DFT results

According to PBE+D3(BJ), Li2TiWF12 [R-3m] ((0001) in-plane biaxial strain of -1.5%) has an energy relative to the unstrained structure of 1.991 meV atom⁻¹ and a mean in-plane stress σ∥ (positive = tensile) of -0.855 GPa.